First-principles data

CuAlTeSe [I-42d, no. 122], random solid solution by r2SCAN+rVV10 -> volume 24.1 Å3/atom
Zr3ON (10-11) surface [R-3, no. 148], outermost layer Zr, subsurface O by r²SCAN -> displacement of surface zirconium atoms away from the middle of the slab -0.19 Å
ZrO2 [Pca21], Cu on Zr's site by r2SCAN with HSE06 band edges (remark: further charges may be stable) -> number of unpaired electrons (q = +3) 0.00, number of unpaired electrons (q = +1) 2, number of unpaired electrons (q = -1) 2, number of unpaired electrons (q = -2) 1, number of unpaired electrons (q = -3) 0.00
MgIn2TiO6 (11-20) surface [R3, no. 146], outermost layer 2 O, subsurface O, from the bulk band edges by HSE06 -> electron affinity χ 3.71 eV